First-principles data

Formula	Space group	Theory	Remark	E_mix (ref. W3MoO12 and Te3MoO12, both P4/mmm) [meV atom⁻¹]
WTe2MoO12	P4/mmm, no. 123	DFT-PBE	doubtful: it includes the strain energy of another functional's geometry	-31.04
W2TeMoO12	Pmmm, no. 47	DFT-PBEsol	doubtful: the cell and its end members may not have kept one structure	-15.99